* CoNi2Ga6 (P-3m1), Li substituting for Ni, 1 in 8: DFT-HSE06 density of states within about 0.4 eV of the Fermi level 0.379 states/eV per atom
* GeSi2C2Sn (P1), neutral C vacancy (site 1 of 3), 24-atom cell: DFT-PBEsol density of states within about 0.4 eV of the Fermi level 0.086 states/eV per atom
* orthorhombic Hf$_3$PdNiSi$_3$ (Amm2), neutral Hf vacancy (next to 6 Hf, 4 Ni and 5 Si), 48-atom cell: DFT-PBEsol density of states within about 0.4 eV of the Fermi level 0.456 states/eV per atom
* hexagonal Mg$_3$ZnAl$_3$ (P6$_3$/m), Hg dopant on an Al site, 1 in 12: DFT-r2SCAN (remark: doubtful) density of states within about 0.4 eV of the Fermi level 0.336 states/eV per atom
* trigonal Ta$_5$CdS$_{12}$ (P3), far pair: rev-vdW-DF2 density of states within about 0.4 eV of the Fermi level 0.354 states/eV per atom
* triclinic ordered Pt$_5$Se$_{0.5}$S$_{3.5}$ (P1): GFN1-xTB (tight binding) density of states within about 0.4 eV of the Fermi level 0.359 states/eV per atom
* orthorhombic La$_2$Ni$_2$GeAs (Amm2): DFT-r2SCAN density of states within about 0.4 eV of the Fermi level 0.651 states/eV per atom
* hexagonal Ba$_5$Al$_5$Si (P$\bar{6}$m2), neutral Al vacancy (3-fold site), 44-atom cell: DFT-r2SCAN (remark: doubtful) density of states within about 0.4 eV of the Fermi level 0.409 states/eV per atom